First-principles data

La3Pb2Ga in P-3m1, No. 164 by DFT-HSE06 => calculated band gap 0.00 eV
CaCrMnP2 in I-4m2, No. 119, +3% biaxial strain in the (100) plane by PBEsol+DMFT => largest lasting moment of a d shell in the paramagnet 1.638 μB, largest instantaneous moment of a d shell 2.422 μB